BLYP run on Mg2Ni4C (I4_1/amd) (remark: doubtful: it includes the strain energy of another functional's geometry) finished: formation energy = -0.2 eV/atom
DFT-HSE06 run on Ca2H3Br (P-3m1) finished: formation energy = -1.0 eV/atom
DFT-PBEsol run on RbKC2O2 (Cmcm) finished: formation energy = -0.9 eV/atom
PET-OMAD-S (machine-learned potential) run on In2AlGa5P6Sb2 (Pm) finished: formation energy = -0.2 eV/atom
TM run on TaAg8 (I4/mmm) finished: formation energy = 0.2 eV/atom
RPA@r2SCAN run on KLi7O4 (P-43m) finished: formation energy = -1.7 eV/atom
optB86b-vdW run on MnPdCo6 (P-6m2) (remark: doubtful: it includes the strain energy of another functional's geometry) finished: formation energy = 0.1 eV/atom
DFT-r2SCAN run on Hf4ZrCo5 (P4/mmm) (remark: doubtful) finished: formation energy = -0.4 eV/atom